Computed values

| crystal | system | method | remark | NQCC C_Q for ¹⁷O [MHz] |
|---|---|---|---|---|
| a-InGaZnO₄ (cooling rate 270 K/ps) | O atom (bonded to 1 In, 1 Ga and 2 Zn at 1.89 to 2.17 Å), pristine, quenched model 6 | LAK on r²SCAN geometries | such values missed their lab check; a learned potential made the glass | 1.71 |